DFT results

dried amorphous SiO2, with strained, exposed Si and 1.4 free OH per nm², reaction BuSH → SBu* + H* (by S-H scission, opening one of the surface's Si-O bonds; BuSH = butanethiol), 1.45 nm² cell, gas at 10 Pa; transition-state theory on r2SCAN+rVV10 (remark: this method missed its lab check on sticking probabilities; one patch of a glass that a learned potential made; the product can fall back, so it assumes a further step that takes 1 s; the slab has a lower form); log10 of the net rate per site in s⁻¹, ignoring competing reactions (150 °C) 4.4; log10 of the net rate per site in s⁻¹, ignoring competing reactions (250 °C) 3.8; log10 of the net rate per site in s⁻¹, ignoring competing reactions (350 °C) 1.0; log10 of the net rate per site in s⁻¹, ignoring competing reactions (450 °C) -1.0